Simulation summary

[r2SCAN] monoclinic SrNb2O6, (101) slab: non-dissociative H2 adsorption energy with the r2SCAN functional = -0.13 eV
[r2SCAN] ZrTa2C3 (space group Immm), (103) slab: non-dissociative H2 adsorption energy with the r2SCAN functional = -0.17 eV
[r2SCAN] Fe5Ni7 (space group P4/mmm), (113) slab: non-dissociative H2 adsorption energy with the r2SCAN functional = -0.39 eV
[r2SCAN] Cu2CdGeSe3S (space group Cm), (010) slab: non-dissociative H2 adsorption energy with the r2SCAN functional = -0.08 eV
[r2SCAN] ThFe2Co3 (space group Cmmm), (110) surface: non-dissociative H2 adsorption energy with the r2SCAN functional = -0.20 eV
[r2SCAN] SrMg8Al4 (space group I4/mmm), (100) slab: non-dissociative H2 adsorption energy with the r2SCAN functional = -0.10 eV
[r2SCAN] Mg2ScCr3S8 (space group R-3m), (0001) surface: non-dissociative H2 adsorption energy with the r2SCAN functional = -0.25 eV
[r2SCAN] CaGaN (space group P4/nmm), (001) slab: non-dissociative H2 adsorption energy with the r2SCAN functional = -0.07 eV